HSE06 hybrid DFT gives the (Va_{Mg}–Va_{Mg}) defect complex in MgO (magnesium oxide) (remark: the host may rearrange around v_Mg–v_Mg(+1); a lower state of v_Mg–v_Mg(+1) may be missing; shallow levels aren't counted) a highest stable charge of 1 e.